{"formula": "V2MoO8", "sg": "Cmm2", "case": "positive charge carriers (holes)", "xc": "HSE06+SOC", "highest power factor over relaxation time (300 K) [×10¹⁰ W/(m K² s)]": 13, "highest power factor over relaxation time (600 K) [×10¹⁰ W/(m K² s)]": 25, "highest power factor over relaxation time (900 K) [×10¹⁰ W/(m K² s)]": 38}
{"formula": "glaserite-type K3ScV2O8", "case": "electron transport", "xc": "r²SCAN+SOC", "highest power factor over relaxation time (300 K) [×10¹⁰ W/(m K² s)]": 11, "highest power factor over relaxation time (600 K) [×10¹⁰ W/(m K² s)]": 23, "highest power factor over relaxation time (900 K) [×10¹⁰ W/(m K² s)]": 32}
{"formula": "BaP3", "sg": "P2_1/c", "case": "positive charge carriers (holes)", "xc": "r²SCAN+SOC", "highest power factor over relaxation time (300 K) [×10¹⁰ W/(m K² s)]": 21, "highest power factor over relaxation time (600 K) [×10¹⁰ W/(m K² s)]": 33, "highest power factor over relaxation time (900 K) [×10¹⁰ W/(m K² s)]": 37}
{"formula": "Ba2GaGeN", "sg": "P21/m", "case": "electrons", "xc": "HSE06+SOC", "highest power factor over relaxation time (300 K) [×10¹⁰ W/(m K² s)]": 7.9, "highest power factor over relaxation time (600 K) [×10¹⁰ W/(m K² s)]": 21, "highest power factor over relaxation time (900 K) [×10¹⁰ W/(m K² s)]": 35}
{"formula": "ScGeF7", "sg": "P2_1/m", "case": "positive charge carriers (holes)", "xc": "HSE06+SOC", "remark": "The holes are so heavy that they may hop rather than move in bands, which the calculation assumes", "highest power factor over relaxation time (300 K) [×10¹⁰ W/(m K² s)]": 9.4, "highest power factor over relaxation time (600 K) [×10¹⁰ W/(m K² s)]": 18, "highest power factor over relaxation time (900 K) [×10¹⁰ W/(m K² s)]": 19}
{"formula": "BaSn2O2(OH)2", "sg": "P21/m", "case": "electrons", "xc": "r²SCAN+SOC", "highest power factor over relaxation time (300 K) [×10¹⁰ W/(m K² s)]": 8.3, "highest power factor over relaxation time (600 K) [×10¹⁰ W/(m K² s)]": 25, "highest power factor over relaxation time (900 K) [×10¹⁰ W/(m K² s)]": 44}
{"formula": "Pd2GeO6", "sg": "C2/m", "case": "electrons", "xc": "HSE06+SOC", "highest power factor over relaxation time (300 K) [×10¹⁰ W/(m K² s)]": 8.4, "highest power factor over relaxation time (600 K) [×10¹⁰ W/(m K² s)]": 26, "highest power factor over relaxation time (900 K) [×10¹⁰ W/(m K² s)]": 45}
{"formula": "diindium pentatelluride(I)", "sg": "Cc", "case": "electron transport", "xc": "HSE06+SOC", "highest power factor over relaxation time (300 K) [×10¹⁰ W/(m K² s)]": 5.4, "highest power factor over relaxation time (600 K) [×10¹⁰ W/(m K² s)]": 14, "highest power factor over relaxation time (900 K) [×10¹⁰ W/(m K² s)]": 21}
{"formula": "Ag5VO4F2", "sg": "Amm2", "case": "electron transport", "xc": "HSE06+SOC", "highest power factor over relaxation time (300 K) [×10¹⁰ W/(m K² s)]": 5.2, "highest power factor over relaxation time (600 K) [×10¹⁰ W/(m K² s)]": 14, "highest power factor over relaxation time (900 K) [×10¹⁰ W/(m K² s)]": 25}
{"formula": "tetragonal SiS2", "sg": "I-42d", "case": "electrons", "xc": "r²SCAN+SOC", "highest power factor over relaxation time (300 K) [×10¹⁰ W/(m K² s)]": 11, "highest power factor over relaxation time (600 K) [×10¹⁰ W/(m K² s)]": 34, "highest power factor over relaxation time (900 K) [×10¹⁰ W/(m K² s)]": 61}
{"formula": "MgGeF6", "sg": "R-3", "case": "electrons", "xc": "HSE06+SOC", "highest power factor over relaxation time (300 K) [×10¹⁰ W/(m K² s)]": 3.3, "highest power factor over relaxation time (600 K) [×10¹⁰ W/(m K² s)]": 9.1, "highest power factor over relaxation time (900 K) [×10¹⁰ W/(m K² s)]": 16}
{"formula": "Hf2Pd2InBi", "sg": "I-42d", "case": "electron transport", "xc": "HSE06+SOC", "highest power factor over relaxation time (300 K) [×10¹⁰ W/(m K² s)]": 12, "highest power factor over relaxation time (600 K) [×10¹⁰ W/(m K² s)]": 31, "highest power factor over relaxation time (900 K) [×10¹⁰ W/(m K² s)]": 53}